DFT results

(100)-oriented spinel MnO2 surface, on: cation | r2SCAN+U (remark: with the H2O split) | E_ads(H2O) on a metal or metalloid ion -1.68 eV | ΔΔE_ads(H2O − NH3) at a metal/metalloid ion site -0.39 eV
Ti2O3 [Immm], (130) surface, on: cation | r2SCAN+U (remark: with the H2O split) | E_ads(H2O) on a metal or metalloid ion -0.96 eV | ΔΔE_ads(H2O − NH3) at a metal/metalloid ion site 0.09 eV
Ti7O13 [P-1], (103) surface | r2SCAN+U | E_ads(H2O) on a metal or metalloid ion -1.62 eV | E_ads(CO) on a metal or metalloid ion -0.88 eV | ΔΔE_ads(CO − H2O) at a metal/metalloid ion site 0.73 eV
CrTi(BO3)2 [R-3], (100) surface, on: cation, u: Ti 2 | r2SCAN+U with 2 eV on Ti | E_ads(H2O) on a metal or metalloid ion -1.24 eV | E_ads(NH3) on a metal or metalloid ion -1.46 eV | ΔΔE_ads(H2O − NH3) at a metal/metalloid ion site 0.22 eV